First-principles data

5-layer stack of InSe in AbbA BccB CaaC AbbA CaaC stacking, atomic planes listed from the bottom, A/B/C for anions and a/b/c for cations
functional: rev-vdW-DF2
remark: not checked against measurements
a (fixed at the monolayer value): 4.035 Å
out-of-plane potential difference (top minus bottom, in vacuum): -9.7 mV
out-of-plane polarization P_2D (positive upward): -0.086 pC/m

bilayer of GaSe-type Ga2SeTe (Se-Ga-Ga-Te from the bottom) on GaSe-type Ga2SeTe (Te-Ga-Ga-Se from the bottom) sliding from AbbA BaaB to AbbA CbbC stacking, atomic planes listed from the bottom, A/B/C for anions and a/b/c for cations
functional: r2SCAN+rVV10
remark: not checked against measurements
a (fixed at the monolayer value): 3.914 Å
magnitude of the electrostatic potential step across a lone GaSe-type Ga2SeTe layer on this lattice: 0.357 V
interlayer binding energy (in AbbA CbbC stacking): 14.91 meV/Å²
sliding energy barrier out of the AbbA CbbC stacking: 20.25 meV per unit cell
sliding barrier per area (out of AbbA CbbC stacking): 1.526 meV/Å²
per-cell sliding energy barrier out of AbbA BaaB stacking: 15.38 meV per unit cell